Simulation summary

Formula	Space group	Case	measured	Functional	Remark	Result
Nb15Ti	Pm-3m, no. 221	+1.6% (110) biaxial strain	-	DFT-PBEsol	-	cell volume per atom 17.6 Å³ per atom
BiGaIn4N4	R3m, no. 160	-	-	DFT-PBEsol	-	N(E) within ~0.2 eV of E_F 0.129 states/eV per atom
Al2FeMn2Ti2V	P-4m2, no. 115	-	-	vdW-DF-C09	doubtful: it includes the strain energy of another functional's geometry	E_form -0.19 eV per atom
H8HfSr2	C2/m, no. 12	-	-	MS2	-	calculated band-gap energy 0.00 eV
ordered In0.5Al0.5S	Ima2, no. 46	-	-	rev-vdW-DF2	-	electron effective mass m* 0.34 mₑ
BeSe2	Pnnm, no. 58	-	-	DFT (r2SCAN)	-	calculated band-gap energy 0.62 eV
AgPt7	Fm-3m, no. 225	-	-	DFT (r2SCAN)	-	E_form -0.02 eV per atom
Br2Cl2CsLu	R3m, no. 160	under an applied pressure of 1.5 GPa	-	DFT (r2SCAN)	doubtful	electron effective mass m* 1.62 mₑ
AsB2Sb	P3m1, no. 156	-	-	DFT-PBEsol	-	cell volume per atom 15.6 Å³ per atom
Rh3Te4	R-3m, no. 166	-	-	r2SCAN+rVV10	-	N(E) within ~0.2 eV of E_F 0.703 states/eV per atom
In2Ga2P3As	Pm	-	-	DFT (r2SCAN)	-	cell volume per atom 23.6 Å³ per atom
Rn	P63/mmc, no. 194	-	-	BEEF-vdW	-	arithmetic mean of the Voigt and Reuss shear moduli 1.25 GPa; E_VRH 3.29 GPa; structural energy difference ΔE relative to the fcc phase -0.03 meV/atom; Poisson's ratio (Hill) 0.316
AlCu2Ti	P4/mmm, no. 123	-	-	EAM (force field)	doubtful: it relaxed to a cell whose proportions differ from the given one's by over 8%	lowest zone-center optical phonon frequency (negative if imaginary) 115.5 cm⁻¹
ordered PbS0.5Se0.25Te0.25	R3m, no. 160	ordering with R3m symmetry, 20% of pairs unlike	-	hybrid DFT (HSE06)	-	calculated band-gap energy 0.92 eV
ordered Hf0.75Zr0.25O2	Cmmm, no. 65	-	-	DFT-PBEsol	doubtful	electron effective mass m* 0.89 mₑ
CuNaSe	P63/mmc, no. 194	-	-	DFT (r2SCAN)	-	electron effective mass m* 0.09 mₑ
Al2Fe3Mn	Cmmm, no. 65	under an applied pressure of 4 GPa	-	PET-OMat-S (machine-learned potential)	-	cell volume per atom 11.2 Å³ per atom
Ba2HO3V	Immm, no. 71	under an applied pressure of 6 GPa	-	hybrid DFT (HSE06)	-	longest V–neighbour distance in the first coordination sphere 1.978 angstrom; change in cell volume -5.208 %
FeTe	Cmcm, no. 63	in the VTe lattice	unstrained FeTe (P4/nmm): ordered moment 2 μB (for Fe, approximate, slightly off-stoichiometric)	DFT (r2SCAN)	-	N(E) within ~0.4 eV of E_F 0.870 states/eV per atom; max. atomic spin moment m_s 2.997 Bohr magnetons
CoCu3C6N6	P-31m	on the lattice of CoAg3C6N6	-	DFT (r2SCAN)	-	calculated band-gap energy 2.12 eV
MoRu	Pm-3m, no. 221	-	-	SCAN	-	N(E) within ~0.2 eV of E_F 1.341 states/eV per atom; average Fermi velocity 4.605 10⁵ m/s; spin polarisation of the electronic states near the Fermi level 24.29 %; max. atomic spin moment m_s 0.484 Bohr magnetons
Y3CuSe6	P-1	+1% uniaxial strain along [001]	-	HISS	doubtful	calculated minimum direct energy gap 0.687 eV
Ca5MgTe5S	Cm	-0.75% biaxial strain in the (100) plane	-	hybrid DFT (HSE06)	-	lattice parameter along the a axis 7.677 angstrom; lattice parameter b 13.04 angstrom; length of lattice vector c 7.577 angstrom; crystal density 4.170 g/cm^3; average nearest-neighbor distance ⟨d_NN⟩ 2.940 angstrom; shortest Ca–neighbor distance in the first coordination shell 2.932 angstrom
C4Br6	C2/m	-	-	r2SCAN+D3(BJ)	doubtful	electron effective mass m* 1.79 mₑ